Computed values

CsCl-type rhodium aluminide (under biaxial strain of -3% in the (110) plane, other dimensions fixed) was studied in rev-vdW-DF2, where its minimum optical phonon frequency ω_min at the Γ point (imaginary modes negative) equals 289.0 1/cm.